Calculated properties

Within r2SCAN+rVV10, orthorhombic Sb3Te (space group Cmcm) is found to have a permittivity at 633 nm (ε1) of -30 and a permittivity at 633 nm (ε2) of 20.
tetragonal TiNi15Ge4 (space group P4/mmm) was studied in r²SCAN, where its permittivity at 633 nm (ε1) equals -14 and its permittivity at 633 nm (ε2) equals 29.
orthorhombic ScTiGe4 (space group Amm2) was studied in r²SCAN, where its permittivity at 633 nm (ε1) equals 4.5 and its permittivity at 633 nm (ε2) equals 25.
Within r²SCAN, tetragonal Ti4Fe5Al (space group P4/mmm) is found to have a permittivity at 633 nm (ε1) of 22 and a permittivity at 633 nm (ε2) of 32.
Ba2Pd4AuBi3 (space group P-4m2) was studied in r2SCAN+rVV10, where its permittivity at 633 nm (ε1) equals -2.3 and its permittivity at 633 nm (ε2) equals 12.
tetragonal La2NbIr3Ge4 (space group P-4m2) was studied in r²SCAN, where its permittivity at 633 nm (ε1) equals 0.80 and its permittivity at 633 nm (ε2) equals 16.
Within r²SCAN, Hf2MnIr (space group Fm-3m) is found to have a permittivity at 633 nm (ε1) of 11 and a permittivity at 633 nm (ε2) of 21.
Cu5Ga2Al (space group I4/mmm) was studied in r²SCAN, where its permittivity at 633 nm (ε1) equals -12 and its permittivity at 633 nm (ε2) equals 19.
orthorhombic Sc3Cu (space group Pnma) was studied in r²SCAN, where its permittivity at 633 nm (ε1) equals -2.1 and its permittivity at 633 nm (ε2) equals 20.
Within r²SCAN, hexagonal Ti4C2BiAs (space group P-6m2) is found to have a permittivity at 633 nm (ε1) of -0.09 and a permittivity at 633 nm (ε2) of 18.
Within r²SCAN, cubic UNpFeIr (space group F-43m) is found to have a permittivity at 633 nm (ε1) of 7.5 and a permittivity at 633 nm (ε2) of 44.
Mg2Ga8Al (space group P4/mmm) was studied in r²SCAN, where its permittivity at 633 nm (ε1) equals -43 and its permittivity at 633 nm (ε2) equals 29.